* Bi8 S2 Se3 Te1 (Pm): GFN1-xTB (tight binding) excess enthalpy over a mechanical mixture of R-3m Bi4Se2S and R-3m Bi4Te2S 2.473 meV/atom